Simulation summary

Crystal, Space group, Case, Theory, Remark, Activation energy of diffusion at a fixed vacancy concentration [eV]
ZrC (zirconium carbide), "Fm-3m, cubic", "iron diffusing by the vacancy mechanism, occupying the Zr lattice site, associated with a missing Zr atom", r2SCAN, this method missed its lab check; a lower path may be missing, 2.37